DFT results

Within PBE, NbWO4 (#65) (+0.8% biaxial strain in the (001) plane) is found to have an E(ε) − E(0) of 2.229 meV per atom and an avg. in-plane stress (+ = tension) of 4.046 GPa.
ordered Cd0.5Zn0.5Se0.5Te0.5 (#160) (-3.6% biaxial strain in the (10-10) plane) was studied in PBE, where its E(ε) − E(0) equals 19.39 meV per atom and its avg. in-plane stress (+ = tension) equals -2.923 GPa.
In3GaAl2Sb6 (#115) (+1% biaxial strain in the (001) plane) was studied in PBEsol, where its E(ε) − E(0) equals 1.301 meV per atom and its avg. in-plane stress (+ = tension) equals 0.662 GPa.
A 2D slab of TiSnSe4 (+3.2% biaxial strain in its plane) was studied in PBE, where its E(ε) − E(0) equals 18.45 meV per atom and its mean normal membrane stress (tension positive) equals 1.938 N/m.